GAM predicts that Nb2Ir6AlSi3 (I4mm) (remark: doubtful) has a mixing enthalpy with respect to P4/mmm NbIr3Al2 and P4/mmm NbIr3Si2 of -11.81 meV/atom.